Computed values

r²SCAN with HSE06 band edges gives Ti vacancy in Ti3W(PO4)6 in R3 (site 3a at 0 0 0.22) (remark: further charges may be stable) a no. of unpaired electrons for defect charge +3 of 1, a no. of unpaired electrons for defect charge +2 of 0.00, a no. of unpaired electrons for defect charge +1 of 1, a no. of unpaired electrons for defect charge 0 of 4, a no. of unpaired electrons for defect charge -1 of 3 and a no. of unpaired electrons for defect charge -3 of 1.
r²SCAN with HSE06 band edges gives N on O's site in Mg2Mo3O8 in P63mc (site 2b at 1/3 2/3 0.82) a no. of unpaired electrons for defect charge +1 of 0.00, a no. of unpaired electrons for defect charge 0 of 1 and a no. of unpaired electrons for defect charge -1 of 0.00.
r²SCAN with HSE06 band edges gives O-site N (N(O)) in BaSr₂MgSi₂O₈ in #164 (site 6i at 0.18 0.82 0.68) a no. of unpaired electrons for defect charge +1 of 2, a no. of unpaired electrons for defect charge 0 of 1 and a no. of unpaired electrons for defect charge -1 of 0.00.
r²SCAN+rVV10 with HSE06 band edges predicts that a vanadium antisite on the Te site in ScVTe₂O₈ in #14 (site 4e at 0.35 0.74 0.28) has a no. of unpaired electrons for defect charge +1 of 0.00, a no. of unpaired electrons for defect charge 0 of 1 and a no. of unpaired electrons for defect charge -1 of 2.
r²SCAN+rVV10 with HSE06 band edges gives Mo-site Fe (Fe(Mo)) in 3R-molybdenum diselenide in #160 a no. of unpaired electrons for defect charge +1 of 1, a no. of unpaired electrons for defect charge 0 of 2, a no. of unpaired electrons for defect charge -1 of 3, a no. of unpaired electrons for defect charge -2 of 4 and a no. of unpaired electrons for defect charge -3 of 5.
r²SCAN+rVV10 with HSE06 band edges predicts that the Hg vacancy (V(Hg)) in HgCd₃Cl₈ in #166 (remark: further charges may be stable) has a no. of unpaired electrons for defect charge +1 of 1, a no. of unpaired electrons for defect charge 0 of 0.00 and a no. of unpaired electrons for defect charge -2 of 0.00.
r²SCAN+rVV10 with HSE06 band edges predicts that P-site C (C(P)) in Cs₂RbInP₂ in #72 has a no. of unpaired electrons for defect charge +1 of 2 and a no. of unpaired electrons for defect charge 0 of 1.
r²SCAN with HSE06 band edges predicts that Ga vacancy in SrGa2O4 in P21/c (site 4e at 0.35 0.14 0.57) (remark: further charges may be stable) has a no. of unpaired electrons for defect charge +2 of 1, a no. of unpaired electrons for defect charge +1 of 0.00, a no. of unpaired electrons for defect charge 0 of 1, a no. of unpaired electrons for defect charge -1 of 0.00 and a no. of unpaired electrons for defect charge -3 of 0.00.
r²SCAN with HSE06 band edges gives the Bi vacancy (V(Bi)) in Sr₂Bi₂O₂Se₃ in #12 (remark: further charges may be stable) a no. of unpaired electrons for defect charge +1 of 0.00, a no. of unpaired electrons for defect charge -2 of 1 and a no. of unpaired electrons for defect charge -3 of 0.00.
r²SCAN+rVV10 with HSE06 band edges gives a Sn antisite on the Mg site (Sn(Mg)) in chalcopyrite MgSnAs₂ a no. of unpaired electrons for defect charge +2 of 0.00, a no. of unpaired electrons for defect charge +1 of 1 and a no. of unpaired electrons for defect charge 0 of 0.00.
r²SCAN with HSE06 band edges predicts that a Mg antisite on the Si site (Mg(Si)) in Cu₂MgSiS₄ in #121 (remark: further charges may be stable) has a no. of unpaired electrons for defect charge 0 of 2, a no. of unpaired electrons for defect charge -1 of 1 and a no. of unpaired electrons for defect charge -2 of 0.00.
r²SCAN with HSE06 band edges predicts that the Bi vacancy (V(Bi)) in Bi₂MgO₄ in #12 has a no. of unpaired electrons for defect charge -3 of 0.00.